Compound, Space group, Case, Functional, Remark, Result
Mo2GaC MAX phase, P63/mmc, +1.5% biaxial strain in the (0001) plane, PBE, -, density of states within about 0.2 eV of the Fermi energy 0.567 states/eV per atom
ordered Sn0.5Ge0.25Si0.25, No. 25, -, PBEsol, doubtful, density of states within about 0.2 eV of the Fermi energy 0.069 states/eV per atom
theta-Ga2Cu, -, "(001) biaxial strain, ε = +3%", LDA, -, density of states within about 0.2 eV of the Fermi energy 0.290 states/eV per atom; average in-plane stress (tensile positive) 4.038 GPa
Ni5PtFe2, No. 123, "uniaxial [001] strain of +1%, laterally clamped", PBE, -, density of states within about 0.2 eV of the Fermi energy 0.743 states/eV per atom; spin polarization near EF -59.92 %; highest spin magnetic moment among all atomic sites 3.037 Bohr magnetons
WP2, C2/m, -, PBEsol, -, "density of states within about 0.2 eV of the Fermi energy 0.270 states/eV per atom; direction-averaged Drude plasma frequency 2.848 eV; product of resistivity and electron mean free path, averaged over directions 27.46 10⁻¹⁶ Ω m²"
TaNbN2, Imm2, -, TPSS, doubtful, density of states within about 0.2 eV of the Fermi energy 0.055 states/eV per atom
CrMoN2, Pmm2, -, r²SCAN, -, density of states within about 0.2 eV of the Fermi energy 0.607 states/eV per atom; Fermi-surface average of vF 3.595 10⁵ m/s
AlTi4SiC2, No. 6, under 5 GPa, PBEsol, -, density of states within about 0.2 eV of the Fermi energy 0.422 states/eV per atom
Cu4SbAs, P4mm, -1% uniaxial strain along [100], AM05, -, density of states within about 0.2 eV of the Fermi energy 0.308 states/eV per atom
AgHf2, No. 139, -, PBEsol, -, "density of states within about 0.2 eV of the Fermi energy 0.416 states/eV per atom; Fermi-surface average of vF 4.699 10⁵ m/s; direction-averaged Drude plasma frequency 3.724 eV; ħω_p,ab 3.686 eV; Drude ħω_p (c-axis component) 3.800 eV; product of resistivity and electron mean free path, averaged over directions 18.89 10⁻¹⁶ Ω m²"
ordered NiSi0.25Ge0.75, No. 6, "(001) biaxial strain, ε∥ = +3%, ε⊥ = 0", r²SCAN, -, density of states within about 0.2 eV of the Fermi energy 0.305 states/eV per atom
Nb2TaN3, No. 187, "(0001) biaxial strain, ε = +3%", PBEsol, -, density of states within about 0.2 eV of the Fermi energy 0.126 states/eV per atom; ΔE vs. the undeformed cell 43.90 meV/atom; average in-plane stress (tensile positive) 21.05 GPa
CuP2VSe6, No. 5, -, LDA, "doubtful: the average over energy may be far from the value at the Fermi level itself, and can even change the other way", density of states within about 0.2 eV of the Fermi energy 0.494 states/eV per atom
Mg6As3Bi, No. 166, "(0001) biaxial strain, ε = +1.5%", PBE, -, density of states within about 0.2 eV of the Fermi energy 0.256 states/eV per atom
BaSi, No. 63, under 0.5 GPa, r²SCAN, -, density of states within about 0.2 eV of the Fermi energy 0.244 states/eV per atom
bcc Mo, -, under 4.5 GPa, PW91+SOC, -, density of states within about 0.2 eV of the Fermi energy 0.619 states/eV per atom; Fermi-surface average of vF 7.984 10⁵ m/s
ordered TiSi0.5Ge0.5, No. 71, -, AM05, -, density of states within about 0.2 eV of the Fermi energy 0.613 states/eV per atom; Fermi-surface average of vF 3.659 10⁵ m/s
ReTiGe, No. 189, "uniaxial [11-20] strain of +2%, laterally clamped", r²SCAN, -, "density of states within about 0.2 eV of the Fermi energy 0.215 states/eV per atom; ΔE vs. the undeformed cell 6.627 meV/atom; uniaxial stress (+ tensile, − compressive) 7.158 GPa"
layered LiTiO2, R-3m, -, AM05, -, density of states within about 0.2 eV of the Fermi energy 0.401 states/eV per atom; Fermi-surface average of vF 3.824 10⁵ m/s
MoTi2HfN4, No. 156, under 4.5 GPa, PBE, -, density of states within about 0.2 eV of the Fermi energy 0.576 states/eV per atom
Co4TiGe, P-6m2, -, PBEsol, -, density of states within about 0.2 eV of the Fermi energy 1.021 states/eV per atom
Ni3Sn2Sb2, C2/m, +2.25% shear strain between [010] and [100], optB88-vdW, -, density of states within about 0.2 eV of the Fermi energy 0.428 states/eV per atom
AlCoRuTa, No. 99, under 6 GPa, r²SCAN, -, density of states within about 0.2 eV of the Fermi energy 0.506 states/eV per atom; Fermi-surface average of vF 3.533 10⁵ m/s
L12 Au3Pt, -, -0.5% uniaxial deformation along [111], PBEsol, "doubtful: the k-mesh, or the interpolation on it, may be too coarse", density of states within about 0.2 eV of the Fermi energy 0.467 states/eV per atom; Fermi-surface average of vF 6.850 10⁵ m/s